LAK on r2SCAN geometries run on amorphous InGaZnO4, In atom (neighbours O at 2.05, 2.08, 2.13, 2.15 and 2.20 Å; nearest metal Zn at 2.98 Å; 3.14 Å from the defect) at an O vacancy holding one H (charge 0; as H on metal; the missing O was bonded to 1 In, 1 Ga and 2 Zn; nearest metals Zn at 2.0 Å, Zn at 2.0 Å, Ga at 2.5 Å, In at 2.6 Å and Ga at 3.3 Å) (remark: a learned potential made the glass; this form is never the stable one in HSE06) finished: integrated s spin density within the atom's PAW sphere = 0.001 electrons, atomic p spin population (PAW sphere) = 0.002 electrons, net spin of d character in the atom's projector augmented-wave sphere = 0.001 electrons
LAK ΔSCF on r2SCAN geometries run on amorphous In-Zn oxide (In:Zn = 1:5), Zn atom (with a share of the trapped electrons; neighbours O at 1.97, 1.99 and 2.07 Å; nearest metal Zn at 2.51 Å; 1.59 Å from the defect) at an O vacancy (charge 0; the missing O was bonded to 4 Zn; nearest metals Zn at 1.6 Å, Zn at 1.8 Å, Zn at 1.8 Å, Zn at 2.2 Å and Zn at 2.7 Å) (remark: not checked against measurements; a learned potential made the glass; it may ionize in a larger cell) finished: core-electron binding energy shift ΔCEBE of Zn 2p from the Zn mean in the defect-free film = 0.05 eV
r2SCAN on r2SCAN+rVV10 geometries run on freestanding ZrO2 membrane with (101) faces and 6 cation layers, derived from the tetragonal P42/nmc polymorph, indexed on a 3.6 × 3.6 × 5.2 Å cell, with 2 H2O taken up on each face, doped with 2 N for O and 1 O vacancy per 45 Å² cell, dopants in the outermost cation layer (remark: the same calculation in r2SCAN+rVV10 missed its lab check) finished: dopant E_seg vs. mid-film position (favorable if negative) = -1.663 eV per N
rev-vdW-DF2 run on subsurface interstitial F under the Si-terminated ZrSi2(021) surface, axes c < a < b, the most weakly bound atom of an adsorbed layer of 4.9 F atoms/nm² (3 per cell), with the others left on the surface, most stable site up to 2.58 Å deep (remark: metastable, as a structure with another adatom moved lies lower) finished: perpendicular height of fluorine measured from the outermost atoms of the clean surface = -2.83 angstrom, F–Si nearest-neighbour distance = 1.75 angstrom, F–Zr nearest-neighbour distance = 2.17 angstrom, d(F–F) to the nearest other atom of the adlayer = 3.85 angstrom, partial charge on F from Bader analysis = -0.95 e
HSE06 run on zinc-blende ZnS [F-43m], interstitial Cl, in the lowest form on its migration path (remark: not checked against measurements) finished: diagonal component of the isotropic elastic dipole tensor, P11 = P22 = P33 (charge state -1, EF at VBM, positive for lattice expansion) = 12.8 eV
r2SCAN run on ordered Hf0.5Zr0.5O2 [Pc], nearest-neighbor Al_Zr–Ga_Hf pair, polar orthorhombic, layer-by-layer Hf/Zr ordering on (001), defect charge -2 finished: net Bader charge of one oxygen atom located 4.2 Å from the centre of the defect = -1.29 e, net Bader charge of one oxygen atom located 4.4 Å from the centre of the defect = -1.32 e, net Bader charge of one zirconium atom located 4.5 Å from the centre of the defect = 2.67 e
DD-r2SCAN run on monoclinic hafnium dioxide [P21/c], nearest-neighbor Ca_Hf–F_i pair, total magnetic moment 1 μB for q = -2 and 0 μB for q = -3, metastable configuration at q = -2 (remark: one charge is never the lowest (negative U); the host also self-traps holes; such barriers missed their lab check, and real ones can be far lower) finished: Marcus-theory energy barrier to hole capture, initial charge -3 = 0.07 eV
r2SCAN ΔSCF run on amorphous Ga-Zn oxide (Ga:Zn = 5:1), Ga atom (with a share of the trapped electrons; neighbours O at 1.91, 1.92, 2.10 and 2.17 Å; nearest metal Ga at 2.40 Å; 4.66 Å from the defect) at interstitial H (charge -1; as a hydroxyl; nearest metals Ga at 2.3 Å, Ga at 2.4 Å, Ga at 2.4 Å, Zn at 2.7 Å and Ga at 3.1 Å) (remark: not checked against measurements; a learned potential made the glass; metals trap two of the electrons; includes a lasting rearrangement of the glass; without the cell's charged background, about 0.2 eV higher per unit of positive charge) finished: core-electron binding energy shift ΔCEBE of Ga 2p from the Ga mean in the defect-free film = -0.44 eV
HSE06 on r2SCAN geometries (VASP) run on cubic indium(III) antimonide [F-43m], interstitial Li atom at an intrinsic stacking fault (ISF) on (111), charge state +1, relative to its most stable bulk site on the lower-energy side of the polar fault (remark: not checked against measurements; uncertain by about 0.005 eV from the potential step across the fault) finished: site energy E_site for a position adjacent to 3 Sb and offset 1.6 Å from the middle of the fault toward the anion-polar face = 0.094 eV, site energy E_site for a position adjacent to 4 Sb and offset 5.2 Å from the middle of the fault toward the anion-polar face = -0.004 eV
optB88-vdW//rev-vdW-DF2 run on elementary step RhF6* + B* ⟶ RhF5* + BF* on B-precovered Rh(111) at 23.8 B per nm², 1.01 nm² of surface per periodic cell (remark: the same calculation in rev-vdW-DF2 missed its lab check on clean surfaces' barriers; the layer has a lower arrangement that the search missed; the barrier may be too high, as the path starts above the reactants' lowest state; the surface itself rearranges; the layer rearranges into a lower form than its reference; only an estimate, as no saddle converged; further bonds break past the saddle) finished: TS energy shift, covered minus clean surface, gas-referenced = -2.44 eV
PBEsol on r2SCAN geometries run on an extra Re atom in amorphous Ta50C25N25, relaxed from the largest voids, mean over sites (remark: the same calculation in r2SCAN missed its lab check; a learned potential made the glass; a lower path may be missing; the glass settled further at some sites; single hops understate the barrier to diffusion) finished: lowest barrier for a single hop = 2.28 eV, solution energy at the saddle point of the lowest-barrier hop, relative to bulk Re = 2.67 eV
harmonic transition-state theory on RPBE//rev-vdW-DF2 run on decomposition of adsorbed CNH to adsorbed NH and adsorbed atomic carbon on Al/Co-terminated CoAl(110) finished: log10 of the reverse reaction rate per site in s⁻¹ at unit coverages and 300 °C = 0.2
RPBE//rev-vdW-DF2 run on the reaction Co(acac)2* + H* → Co(acac)* + Hacac* on Co/Si-terminated CoSi2(110), Hacac: acetylacetone (enol), acac: acetylacetonate (remark: this method puts whole depositions too far uphill) finished: reaction energy E_rxn, non-interacting separate adsorbates = -1.01 eV
LAK on r2SCAN geometries run on amorphous In-Zn oxide (In:Zn = 1:1), O atom (bonded to 4 Zn; 2.55 Å from the defect) at an O vacancy with one H 2.2 Å away (charge -1; as H on metal; the missing O was bonded to 2 In and 1 Zn; the metals nearest to the vacant site are Zn at 1.7 Å, In at 1.7 Å, In at 1.9 Å, Zn at 3.1 Å and Zn at 3.5 Å) (remark: such values missed their lab check; a learned potential made the glass; it may ionize in a larger cell; metals trap two of the electrons, and in HSE06 such forms are almost never as stable as charge +1) finished: ¹⁷O QCC (C_Q) = -1.04 MHz
rev-vdW-DF2 run on CH3CH(CH3)OH on F-precovered Mo(110) (10.7 F/nm²), 1.12 nm² of surface per periodic cell (remark: the layer has a lower arrangement that the search missed) finished: shortest O-Mo distance (adsorbate O, surface Mo) = 2.32 angstrom, C–C bond distance in the adsorbate = 1.51 angstrom, d(C–O) in the adsorbate = 1.52 angstrom
RPBE//rev-vdW-DF2 run on NH2(ad) on an Ir(211) slab preloaded with 1.6 acac ligands per nm², 1.82 nm² cell, acac: acetylacetonate (remark: the same calculation in rev-vdW-DF2 missed its lab check on clean surfaces; the layer has a lower arrangement that the search missed; the search may have missed a lower arrangement of the layer) finished: E_f (vs. NH3(g), H2(g)) = -0.66 eV
RPBE run on Co on the Mo site at the tetragonal MoSi2(110)‖β-Si3N4(0001) coincidence interface, 1 solute per 0.53 nm², 3:1 surface unit cell match, twist angle 29.9°, Si3N4 strain 3.1% and 2.8% (remark: the same calculation in r2SCAN missed its lab check; an idealized interface, with no sites tried inside the Si3N4; the fracture surfaces are metastable; includes a transfer of charge that parted faces wouldn't have) finished: Rice-Wang change in cleavage work per impurity atom (negative when embrittling), impurity left on the Si3N4 side of the cleaved interface = 3.36 eV
HSE06 run on hafnon (hafnium orthosilicate), Fe_i, in the lowest-energy configuration along its migration path (remark: not checked against measurements) finished: defect relaxation volume for q = 0 = 7.7 Å3
HSE06 run on H_O in a-InSnO (In:Sn = 5:1) (remark: a learned potential made the glass; not checked against measurements; the RPA puts such levels lower in energy; some of its traps are shallow in r2SCAN, and may ionise in a larger cell; leaves out sites that trap nothing; at some sites another trap is over 1 eV lower) finished: standard deviation of the (+1/-1) charge transition level over sites = 0.35 eV, transition energy E(+1/-1), standard deviation over sites, after any downhill jump in each charge state = 0.47 eV
PBEsol molecular dynamics run on Br-passivated 2×1 Si(100) surface with each dimer atom capped by a single Br, one impact of a neutral 75 eV Ar atom, incidence 0° from the normal, target 0.1 Å from the centre of the widest open gap between the top atoms, straight path 1.90 Å from Si located 1.2 Å below the top and 0.15 Å from Si located 2.5 Å below the top, T_slab = 0 K (remark: not checked against measurements; one trajectory, not a mean) finished: max. Ar depth relative to the highest host atom (positive below, negative above) = 4.26 angstrom, largest recoil energy over all atoms of the slab = 62.31 eV
r2SCAN with a full core hole run on a-InGaZnO (In:Ga:Zn = 2:2:1), O atom (of a hydroxyl; neighbours Zn at 2.02 Å (which has 4 O), Ga at 2.03 Å (5 O), In at 2.30 Å (6 O); H at 0.971 Å; 0.97 Å from the defect) at interstitial H (charge +1; as a hydroxyl; nearest metals Ga at 2.4 Å, In at 2.5 Å, Ga at 2.5 Å, Zn at 2.6 Å and Ga at 2.9 Å) (remark: such values missed their lab check; a learned potential made the glass) finished: defect-induced shift of the same atom's O K-edge onset = 1.37 eV, O K-edge NEXAFS centroid shift referenced to the same atom without the defect = 0.80 eV
HSE06 on r2SCAN geometries run on amorphous indium gallium oxide with an atomic In:Ga ratio of 1:1, O atom (bonded to 3 In and 1 Ga; 2.65 Å from the defect) at an O vacancy (charge 0; the missing O was bonded to 3 In and 1 Ga; nearest metals In at 1.7 Å, Ga at 1.8 Å, In at 2.2 Å, In at 2.6 Å and Ga at 3.0 Å) (remark: such values missed their lab check; a learned potential made the glass) finished: ¹⁷O QCC (C_Q) = 2.46 MHz
PBEsol run on single Pb adatom on monolayer MoTe2 (remark: the same calculation in r2SCAN+rVV10 missed its lab check on metal adatoms) finished: E_ads (vs. isolated atom, negative = bound) = -1.200 eV
RPBE//rev-vdW-DF2 run on reaction Cu(Me-amd)* → Cu(CH3NC(CH3)NCH2)* + H* on Al-terminated θ-CuAl2(001) precovered with 15.7 Al per nm², 1.46 nm² cell, Me-amd: N,N'-dimethylacetamidinate (remark: the surface itself rearranges; no saddle was found on the path) finished: E_max(proposed path) − E(gas-phase reactant) = -2.03 eV
optB88-vdW//rev-vdW-DF2 run on the reaction H2* → 2 H* on Al-terminated Al3Ta(110) precovered with 2.9 I per nm², 1.4 nm² cell (remark: the same calculation in rev-vdW-DF2 missed its lab check on clean surfaces' barriers; the saddle is mainly another motion than the bond's breaking; it binds differently on the clean surface) finished: TS energy shift, covered minus clean surface, gas-referenced = -0.30 eV
BEEF-vdW on rescaled rev-vdW-DF2 geometries run on B adsorbed on Al-terminated NiAl(100), B coverage 1.5 atoms/nm², lowest-energy site (remark: the same calculation in rev-vdW-DF2 missed its lab check on pure metals; the clean slab may be magnetic) finished: adsorption energy of B relative to gas-phase BH3 − 3/2 H2 (negative = exothermic) = -0.99 eV
r2SCAN run on amorphous Ga-Zn oxide (Ga:Zn = 2:1), O atom (bonded to 2 Ga and 1 Zn at 1.84 to 2.00 Å), defect-free, quenched sample 5 (remark: such values missed their lab check; a learned potential made the glass) finished: ¹⁷O QCC (C_Q) = 5.27 MHz, quadrupolar asymmetry parameter ηQ = 0.67
RPBE//r2SCAN+rVV10 run on initially bare α-quartz SiO2(0001), closed by siloxane bridges, after replacing 3.5 O per nm² by S, reaction O(surface) + 1/2 S2(g) → S(surface) + 1/2 O2(g), simulation cell with a 1.44 nm² cross-section parallel to the surface (remark: not checked against measurements) finished: coverage-averaged reaction energy, 0 → this coverage = 2.54 eV
PBEsol run on bare La2O3(0001) in its hexagonal phase, band of the La-O stretch of O bonded to La and Mo (mixed with the Mo-O stretch of O bonded to three La and Mo; the higher in wavenumber of 2 such; one mode per cell) at the reacting site after the step MoO2Cl2 → MoO2Cl* + Cl*, cell covering 1.2 square nanometres (remark: such values missed their lab check in r2SCAN+rVV10; the product may have lower forms) finished: band position (harmonic approximation) = 463 1/cm
LDA run on Ru_Al at the Σ5(210)[001] STGB in RuAl (CsCl structure), segregant areal density 0.84 nm^-2 (remark: the functionals differ on the solute's moment) finished: Ru solute magnetic moment = 0.00 Bohr magnetons
HSE06 ΔSCF on r2SCAN+rVV10 geometries run on a-Al2O3 with OH coverage of 7.2 nm⁻², C atom (bonded to 3 H and Si; one of 3 alike) of intact adsorbed SiMe3(OH), at a coverage of 0.90/nm² (remark: not checked against measurements; one small patch, and a learned potential made the glass; the surface is metastable, as it has a lower form) finished: core-level C 1s binding-energy shift (relative to C bonded to 3 H and Si in gaseous SiMe3(OH)) = 0.28 eV
PBEsol ΔSCF on r2SCAN+rVV10 geometries run on hydroxylated bixbyite In2O3(111), with 3.4 bridging OH per nm², surface O atom (bonded to In, and to Ta of the adsorbate; 0.3 Å above the adsorbate-free surface's top heavy atom) beside the adsorbed product of the step O-H* + Ta(NMe2)5 → O-Ta(NMe2)4* + HNMe2, coverage 0.56 per nm² (remark: its lab check passed, but had no case like this; the product may have lower forms) finished: O 1s core ionization energy (relative to the vacuum level of the surface with no adsorbate, calibrated using one experimental peak) = 534.56 eV, O 1s chemical shift referenced to the substrate's own O 1s line = 0.50 eV